Simulation summary

- CsKNa$_2$Te$_2$ (space group P-3m1): r2SCAN-L formation energy from the elements -1.16 eV/atom
- Y$_2$ZrC$_3$ (space group I4/mmm): MACE-MPA-0 (machine-learned potential) formation energy from the elements -0.27 eV/atom
- TiRhCu$_4$ (space group F-43m): PET-OMAD-S (machine-learned potential) formation energy from the elements -0.18 eV/atom
- Mg$_3$AgAl$_3$Ge$_2$ (space group P-62m): optB88-vdW (remark: doubtful: it includes the strain energy of another functional's geometry) formation energy from the elements -0.16 eV/atom
- Lu$_2$O$_2$S (space group P-3m1): LAK (remark: doubtful: it includes the strain energy of another functional's geometry) formation energy from the elements -3.47 eV/atom
- ZrMoCN (space group P-6): BEEF-vdW formation energy from the elements -0.47 eV/atom
- MoGeSi (space group P-62m): r²SCAN formation energy from the elements 0.21 eV/atom
- TiAg$_2$In (space group P2/m): LDA (remark: doubtful: it includes the strain energy of another functional's geometry) formation energy from the elements -0.01 eV/atom
- Sr$_2$AuAs (space group Fm-3m): optB88-vdW formation energy from the elements -1.10 eV/atom
- Mg$_2$Cd$_2$Zn$_2$TeSe$_5$ (space group Pm): GGA-PBEsol formation energy from the elements -0.72 eV/atom
- BaAgSn (space group P4/nmm): WC formation energy from the elements -0.53 eV/atom
- Ta3Nb4 (space group I4/mmm): HSE formation energy from the elements 0.00 eV/atom